DFT results

intermetallic W<sub>3</sub>Pb [P4/nmm, #129] by DFT-r2SCAN -> net magnetic moment 0.00 μB per atom
intermetallic Co<sub>3</sub>Ni<sub>4</sub>Pt [P4/mmm, #123] by DFT (LDA) -> volume 10.7 Å³ per atom
intermetallic Co<sub>2</sub>PdBi [P3, #143] by r2SCAN+rVV10 -> formation energy -0.02 eV per atom
ZnMn3Te4 [I-42m] by r2SCAN+rVV10 -> formation energy -0.53 eV per atom